tetragonal Nb4C5 (I4/m); PBEsol; mean density of states in a window of roughly ±0.4 eV centred on E_F 0.405 states/eV per atom
orthorhombic ZrTiC2(010) surface (Pmmn), 4.8 Å thick; PBEsol; mean NN distance 1.858 Å; geometric slab thickness excluding atomic radii 3.554 Å; minimum distance between any two atoms 1.663 Å
monoclinic Ni3Cd2Sn2(110) surface (C2/m), 8.0 Å thick; PET-OMat-S (machine-learned potential); surface energy per unit area 0.9 J/m^2
cubic cesium hexaiodozirconate(111) surface, 13.3 Å thick; PBE; ionisation energy 5.4 eV
NaTl-type LiCd (Fd-3m); PET-OMat-S (machine-learned potential); average volume per atom 19 A^3/atom
hexagonal Ta3Mn3Sn2 (P-6m2); PBEsol; E_form 0.1 eV/atom
orthorhombic CoPd2Ni3(010) surface (Amm2), 7.5 Å thick; PBE; magnetic moment 0.8 μB per atom
trigonal CSi3(11-20) surface (P3m1), 11.8 Å thick; LDA (remark: doubtful: it includes the strain energy of another functional's geometry); surface energy per unit area 0.7 J/m^2
wurtzite magnesium telluride(11-20) surface, 16.0 Å thick; MACE-MPA-0+D3(BJ) (machine-learned potential); surface energy per unit area 0.5 J/m^2
trigonal tellurium (P3121), neutral vacancy (VTe), 27-atom supercell; PBEsol; mean outward displacement of first-shell atoms from the defect site -0.138 Å; maximum host-atom displacement 0.188 Å
monoclinic GeSi2N4 (P21/m), neutral N self-interstitial (N(i)), 28-atom supercell; HSE06 (remark: doubtful); calculated largest gap near E_F 2.876 eV
trigonal TaNbMo2C2 (P3m1); LDA; mean density of states in a window of roughly ±0.4 eV centred on E_F 0.407 states/eV per atom